DFT results

Crystal  Space group  Case  Method  Remark  Result
Y4AuCu2Zn(10-10)  R-3m  4.3 Å thick  BLYP  doubtful: it includes the strain energy of another functional's geometry  surface formation energy 1.04 J/m2
TiW3(0001)  R-3m  5.5 Å thick  EAM (force field)  -  surface formation energy 2.81 J/m2
Hf3AlN  Cmcm  -  AM05  -  D(E) averaged from about 0.4 eV below to about 0.4 eV above E_F 0.517 states/eV per atom
SrW4O12  Im-3m  neutral interstitial carbon atom (C_{i}), simulation box of 34 atoms  r2SCAN meta-GGA  doubtful: the cell's symmetry or starting geometry may have kept it from a lower structure  displacement d_max of the most displaced host atom 0.011 Å
Pb4SSe2Te  C2/m  -  PET-MAD-S 1.6 (machine-learned potential)  -  ΔH_f -0.63 eV atom⁻¹
Na3NbSe4  I-43m  -  PET-OMAD-S (machine-learned potential)  without LO-TO splitting  highest phonon wavenumber at q = 0 (without LO–TO splitting) 296 1/cm
TiPd3Zn2  P4/mmm  -  r2SCAN+D3(BJ)-ATM  -  total magnetic moment per atom 0.13 μ_B/atom
YPd4Ga8  I4/mmm  -  PET-OMat-S (machine-learned potential)  -  ΔH_f -0.54 eV atom⁻¹